r2SCAN+rVV10 gives the reaction N-SiH(NMe2)2* + NH3 + NH3 → N-SiH(NH2)(NMe2)* + HNMe2 + NH3 (co-reactant's ligand exchange; following N-H* + SiH(NMe2)3 → N-SiH(NMe2)2* + HNMe2; the grafted Si is bonded to one NH of the surface) on β-Si₃N₄(0001) with respective NH₂ and NH surface densities of 6.0 and 6.0 nm⁻² (simulation cell of area 1.50 nm²) (remark: this method missed its lab check on barriers) a ΔE‡ relative to the adsorbed reactants of 1.49 eV, an energy of the transition state with respect to the infinitely separated reactants of 0.77 eV and a backward activation energy from the adsorbed product complex of 1.27 eV.